Calculated properties

* MgCdAg2Sc2Te6 (P1): r²SCAN transverse sound velocity v<sub>t</sub> of the polycrystalline aggregate 1.347 km s⁻¹, elastic-constant Debye temperature T<sub>D</sub> 139.7 K
* KC<sub>2</sub>N<sub>2</sub>Br (No. 12): PBEsol transverse sound velocity v<sub>t</sub> of the polycrystalline aggregate 1.194 km s⁻¹, elastic-constant Debye temperature T<sub>D</sub> 138.2 K
* Ag<sub>2</sub>CrInO<sub>4</sub> (No. 12): PBEsol (remark: not the ground state) transverse sound velocity v<sub>t</sub> of the polycrystalline aggregate 2.285 km s⁻¹, elastic-constant Debye temperature T<sub>D</sub> 325.8 K
* Li<sub>2</sub>InScSe<sub>3</sub>S (No. 1): PBEsol transverse sound velocity v<sub>t</sub> of the polycrystalline aggregate 1.675 km s⁻¹, elastic-constant Debye temperature T<sub>D</sub> 192.3 K
* ordered SnS0.5Se0.5Te (No. 5): PBEsol transverse sound velocity v<sub>t</sub> of the polycrystalline aggregate 1.296 km s⁻¹, elastic-constant Debye temperature T<sub>D</sub> 136.6 K
* BaCaSiBi (No. 47): PBEsol transverse sound velocity v<sub>t</sub> of the polycrystalline aggregate 1.942 km s⁻¹, elastic-constant Debye temperature T<sub>D</sub> 207.7 K
* Hf<sub>4</sub>Sn<sub>2</sub>Bi<sub>5</sub>Sb (No. 42): MACE-MPA-0 (machine-learned potential) transverse sound velocity v<sub>t</sub> of the polycrystalline aggregate 1.696 km s⁻¹, elastic-constant Debye temperature T<sub>D</sub> 191.8 K
* K<sub>2</sub>Li<sub>4</sub>PSb (No. 25): PBEsol transverse sound velocity v<sub>t</sub> of the polycrystalline aggregate 2.369 km s⁻¹, elastic-constant Debye temperature T<sub>D</sub> 271.1 K
* ScAlTa<sub>2</sub>O<sub>8</sub> (No. 10): PBEsol transverse sound velocity v<sub>t</sub> of the polycrystalline aggregate 3.914 km s⁻¹, elastic-constant Debye temperature T<sub>D</sub> 582.9 K
* Sc<sub>3</sub>Ru<sub>2</sub>Rh (No. 164): PET-OMAD-S (machine-learned potential) transverse sound velocity v<sub>t</sub> of the polycrystalline aggregate 2.793 km s⁻¹, elastic-constant Debye temperature T<sub>D</sub> 369.9 K
* Co<sub>4</sub>CuAgAl<sub>4</sub> (No. 6): EAM (force field) (remark: doubtful: it relaxed to a cell whose proportions differ from the given one's by over 8%) transverse sound velocity v<sub>t</sub> of the polycrystalline aggregate 2.610 km s⁻¹, elastic-constant Debye temperature T<sub>D</sub> 361.8 K
* TaW<sub>3</sub>Ni<sub>2</sub> (No. 42): EAM (force field) transverse sound velocity v<sub>t</sub> of the polycrystalline aggregate 2.792 km s⁻¹, elastic-constant Debye temperature T<sub>D</sub> 380.4 K
* AgFeSb (No. 129): PBEsol transverse sound velocity v<sub>t</sub> of the polycrystalline aggregate 1.790 km s⁻¹, elastic-constant Debye temperature T<sub>D</sub> 230.4 K
* Al<sub>5</sub>As<sub>4</sub>Sb (No. 160): PBEsol transverse sound velocity v<sub>t</sub> of the polycrystalline aggregate 3.091 km s⁻¹, elastic-constant Debye temperature T<sub>D</sub> 354.8 K
* Ge<sub>8</sub>SiC (No. 44): PBEsol transverse sound velocity v<sub>t</sub> of the polycrystalline aggregate 3.137 km s⁻¹, elastic-constant Debye temperature T<sub>D</sub> 381.1 K
* Ir2CrGaO8 (Immm): SevenNet-0 (machine-learned potential) transverse sound velocity v<sub>t</sub> of the polycrystalline aggregate 2.987 km s⁻¹, elastic-constant Debye temperature T<sub>D</sub> 450.6 K
* PdPtAuCu2 (Cm): PET-OMat-S (machine-learned potential) transverse sound velocity v<sub>t</sub> of the polycrystalline aggregate 1.733 km s⁻¹, elastic-constant Debye temperature T<sub>D</sub> 238.2 K
* CdZnSi<sub>2</sub>SbP<sub>3</sub> (No. 1): SevenNet-l3i5 (machine-learned potential) transverse sound velocity v<sub>t</sub> of the polycrystalline aggregate 2.503 km s⁻¹, elastic-constant Debye temperature T<sub>D</sub> 295.3 K
* Pb<sub>2</sub>Cd<sub>2</sub>S<sub>3</sub>Te (No. 8): LDA (remark: doubtful: it relaxed to a cell whose proportions differ from the given one's by over 8%) transverse sound velocity v<sub>t</sub> of the polycrystalline aggregate 1.797 km s⁻¹, elastic-constant Debye temperature T<sub>D</sub> 208.0 K
* Sr<sub>2</sub>PdAl<sub>2</sub>Ga (No. 187): PBEsol transverse sound velocity v<sub>t</sub> of the polycrystalline aggregate 2.452 km s⁻¹, elastic-constant Debye temperature T<sub>D</sub> 277.2 K
* Be2TeO (Cm): r²SCAN transverse sound velocity v<sub>t</sub> of the polycrystalline aggregate 2.723 km s⁻¹, elastic-constant Debye temperature T<sub>D</sub> 353.0 K
* ZnCdHgAsI<sub>3</sub> (No. 6): PET-OMAD-S (machine-learned potential) transverse sound velocity v<sub>t</sub> of the polycrystalline aggregate 1.120 km s⁻¹, elastic-constant Debye temperature T<sub>D</sub> 114.1 K
* Zr8Co3Ni (P422): PET-OMat-S (machine-learned potential) transverse sound velocity v<sub>t</sub> of the polycrystalline aggregate 1.486 km s⁻¹, elastic-constant Debye temperature T<sub>D</sub> 190.1 K
* AgAuSn<sub>4</sub>Bi<sub>6</sub> (No. 1): PET-MAD-S 1.6 (machine-learned potential) transverse sound velocity v<sub>t</sub> of the polycrystalline aggregate 1.177 km s⁻¹, elastic-constant Debye temperature T<sub>D</sub> 117.9 K